DFT results

Task: estimate the DFT-r2SCAN result for Cd2 Ge2 N1 Sb3 (C2).
Answer: net magnetic moment 0.00 μB/atom

Task: estimate the r²SCAN+U result for Cu1 F6 Pt1 (P-1) (remark: the magnetic order is undecided).
Answer: net magnetic moment 0.12 μB/atom

Task: estimate the DFT-r2SCAN result for In5 Sc3 (Cmmm).
Answer: net magnetic moment 0.00 μB/atom

Q: What does r²SCAN+U give for ordered Ba₀.₂Sr₀.₈O (R-3m)?
A: The net magnetic moment is 0.00 μB/atom.

Q: What does r²SCAN+rVV10 give for Br1 I2 Si1 (Pnma)?
A: The net magnetic moment is 0.00 μB/atom.

Task: estimate the DFT-r2SCAN result for Fe1 Ga3 Mn2 (Cmce).
Answer: net magnetic moment 0.00 μB/atom

Task: estimate the DFT-r2SCAN result for Ca1 F5 In1 (C2/c).
Answer: net magnetic moment 0.00 μB/atom

Task: estimate the DFT-HSE06 result for K2 Ni1 O2 (I4/mmm).
Answer: net magnetic moment 0.00 μB/atom

Q: What does DFT-r2SCAN give for Cu1 Na1 Se2 (Pnnm)?
A: The net magnetic moment is 0.00 μB/atom.

Task: estimate the r²SCAN+U result for Fe4 Mg1 O8 Zn1 (F-43m).
Answer: net magnetic moment 0.00 μB/atom
Experimentally, Mg0.5Zn0.5Fe2O4 (alloy, Fd-3m) has a saturation moment per atom of 0.7 μB.

Task: estimate the DFT-r2SCAN result for Cr1 Se5 Sr3 (P6₃/mcm).
Answer: net magnetic moment 0.00 μB/atom

Q: What does DFT-r2SCAN give for β-K2SO4-type dipotassium selenate?
A: The net magnetic moment is 0.00 μB/atom.